gas-phase dissociation Co(EtCp) → Co + EtCp by CCSD(T)//ωB97X-D3(BJ) (remark: not checked against measurements) → bond dissociation energy (BDE) at 0 K 3.37 eV
Br atom transfer from adsorbed AlBrCl2 to the Al-terminated Al3Ta(110) surface, leaving AlCl2* by optB88-vdW//rev-vdW-DF2 (remark: the same calculation in rev-vdW-DF2 missed its lab check) → ETS − EIS, with the adsorbed reactant as initial state 0.47 eV, apparent activation barrier, referenced to the gas-phase reactant -1.88 eV
α-cristobalite SiO2(101) with 4.9 single silanols per nm², reaction O-BCl2* + H2O + H2O → O-BCl(OH)* + HCl + H2O (co-reactant's ligand exchange; following O-H* + BCl3 → O-BCl2* + HCl; the grafted B is bonded to one O of the surface), 1.63 nm² cell by transition-state theory on RPBE//r2SCAN+rVV10 (remark: r2SCAN+rVV10 missed its lab check on barriers; the products lie above the transition state) → log10 of the rate constant in s⁻¹ from the adsorbed state at 100 °C 10.6, log10 of the rate constant in s⁻¹ from the adsorbed state at 200 °C 11.1, log10 of the rate constant in s⁻¹ from the adsorbed state at 300 °C 11.4, log10 of the rate constant in s⁻¹ from the adsorbed state at 400 °C 11.7
pristine Ru(0001), dichlorobis(cyclopentadienyl)hafnium adsorbed on a full inhibitor layer of aniline (bound by aniline → C6H6N* + ½ H2; 1.9 per nm²), less one molecule per cell,, slab cell with a surface area of 1.57 nm² by rev-vdW-DF2//r2SCAN+rVV10 (remark: not checked against measurements) → molecular E_ads, negative for exothermic adsorption -1.30 eV